Mo1 Nb1 S2 Se2 (P-6m2, no. 187), Sb_Nb defect, site fraction 1/4 | RPBE (remark: doubtful: it includes the strain energy of another functional's geometry) | substitution energy: 4.2 eV
Bi2 Ca2 O1 Sr2 (Imm2, no. 44), (1 0 0) facet, d_slab = 4.8 Å | DFT-r2SCAN | valence band maximum below the vacuum level: 2.6 eV
Br12 Cs4 Pb1 Sn3 (Im-3m, no. 229) | DFT-r2SCAN (remark: doubtful: the cell and its end members may not have kept one structure) | excess enthalpy over a mechanical mixture of Pm-3m CsPbBr3 and Pm-3m CsSnBr3: 1.046 meV atom⁻¹
Ge2 Ir1 Pt1 (Pmc21, no. 26), (0 1 0) facet, d_slab = 6.3 Å | DFT-PBE | near-Fermi-level density of states (DOS, window half-width ≈ 0.2 eV): 0.412 states/eV per atom
Al2 C1 Hf4 N1 (P-3m1, no. 164), neutral V_N defect, pure-element reservoirs, 32-atom supercell | PET-OMat-S (machine-learned potential) | defect formation enthalpy ΔHf: 4.2 eV
Ge1 Na6 Se1 (P-6m2, no. 187), neutral V_Na defect (11-fold site), pure-element reservoirs, 24-atom supercell | DFT-PBE | defect formation enthalpy ΔHf: 0.0 eV
Hf3 O8 Ti1 (Fmm2, no. 42), Ta_Hf defect (4-fold site), site fraction 1/6 | DFT-PBE (remark: doubtful: it includes the strain energy of another functional's geometry) | substitution energy: 2.7 eV
AuAlAsBr (Cc), (010) surface, 18.2 Å film | r2SCAN+D4 | valence band maximum below the vacuum level: 5.4 eV
Al1 Ga3 O6 (R3, no. 146), neutral V_Ga defect (site 1 of 3), supercell of 40 atoms | DFT-PBE | mean outward displacement of first-shell atoms from the defect site: 0.174 Å | greatest distance moved by any host atom: 0.346 Å
Pd1 Si1 (P213, no. 198) | DFT-PBEsol | formation enthalpy: -0.5 eV per atom; vs measured: Pd1 Si1 (Pnma): formation enthalpy = -54 kJ/mol
Se2 Ta1, sheet | rSCAN (remark: doubtful) | near-Fermi-level density of states (DOS, window half-width ≈ 0.4 eV): 0.624 states/eV per atom
Al3 As4 In1 (P-43m, no. 215) | GFN1-xTB (tight binding) | excess enthalpy over a mechanical mixture of F-43m InAs and F-43m AlAs: -197.6 meV atom⁻¹
Mn1 O3 Sn1 (R3c, no. 161) | PW91 (remark: doubtful) | near-Fermi-level density of states (DOS, window half-width ≈ 0.4 eV): 0.092 states/eV per atom
tetragonal WSi2 (I4/mmm, no. 139), (0 0 1) facet, d_slab = 7.9 Å | DFT-PBE | WF: 4.5 eV; vs measured: WSi2 (I4/mmm): work function = 4.7 eV (300 K)
Ga1 In1 S2 (P63mc, no. 186), sheet, 1 layer thick | r2SCAN+D4 | formation enthalpy: -0.7 eV per atom
Bi1 Ga2 Sb1 (P4mm, no. 99) | DFT-PBE | near-Fermi-level density of states (DOS, window half-width ≈ 0.4 eV): 0.359 states/eV per atom | excess enthalpy over a mechanical mixture of P4/nmm GaBi and P4/nmm GaSb: 1.523 meV atom⁻¹
Ru2GeSi (P21), (100) surface, 14.4 Å film | DFT (LDA) (remark: doubtful: it includes the strain energy of another functional's geometry) | surface energy per unit area: 2.3 J/m2
Ge1 O4 Si1 (Cmmm, no. 65), (0 1 0) facet, d_slab = 9.3 Å | DFT-PBE | valence band maximum below the vacuum level: 7.5 eV
Al2 C4 Hf3 W3 (P3m1, no. 156), Y_Hf defect (site 2 of 3), site fraction 1/12 | DFT-PBEsol (remark: doubtful: the cells may differ in a second way, such as a distortion that only some of them made, so their differences needn't come from the stated change) | near-Fermi-level density of states (DOS, window half-width ≈ 0.4 eV): 0.382 states/eV per atom
C3 Hf2 Ti1 (P-3m1, no. 164) | DFT-PBE | unit-cell parameter a: 3.225 Å | lattice parameter c: 7.866 Å
Cr2 Ge1 Sn1 Te6, sheet | revTPSS | maximum spin magnetic moment on a single atom: 3.066 μ_B
cubic CdF2, (1 1 0) facet, d_slab = 15.2 Å | DFT-PBEsol | valence band maximum below the vacuum level: 7.4 eV; vs measured: CdF2 (Fm-3m): ionisation energy = 11.7 eV (photoemission threshold, UPS)
Ba1 Cd2 Sb2 (P-3m1, no. 164) | DFT (LDA) (remark: doubtful) | near-Fermi-level density of states (DOS, window half-width ≈ 0.2 eV): 0.038 states/eV per atom
Bi3 Ga1 O6 (R3, no. 146) | SevenNet-0 (machine-learned potential) | formation enthalpy: -1.3 eV per atom
chalcopyrite AgAlS2 (I-42d, no. 122) | DFT-PBEsol | mass density: 3.983 g cm⁻³ | average distance from each atom to its closest neighbor: 2.327 Å | unit-cell parameter a: 5.632 Å | lattice parameter c: 10.46 Å | average bond length from S to its 4 closest atoms: 2.388 Å; vs measured: density = 3.94 g/cm³ (chalcopyrite), a = 5.707, c = 10.28 Å (chalcopyrite, 298 K)
Al2 Se1 Te1, neutral Te_Se defect in a sheet, supercell of 36 atoms | PBE+D3(BJ) (remark: doubtful) | EA: 3.6 eV
Br3 Ti1 (P-1, no. 2), sheet, 1 layer thick | PBE+D3(BJ) | formation enthalpy: -1.4 eV per atom
Co1 Ir1 Ni2 Si4 Ti4 (Pm, no. 6) | DFT-PBE | formation enthalpy: -0.9 eV per atom
Au1 Cu1 In8 (C222, no. 21), (0 1 0) facet, d_slab = 17.9 Å | PET-MAD-S 1.6 (machine-learned potential) | surface energy per unit area: 0.5 J/m2
C2 Nb1 Ta1 (R-3m, no. 166), (10-10) facet, d_slab = 3.7 Å | DFT-PBE | surface energy per unit area: 2.7 J/m2
Ge1 Si1 (P3m1, no. 156), S_Ge defect (site 1 of 3), site fraction 1/12 | SevenNet-l3i5 (machine-learned potential) | substitution energy: 0.5 eV
As2 Ga3 Sb1 (P3m1, no. 156) | DFT-PBE | average volume per atom: 26 Å^3/atom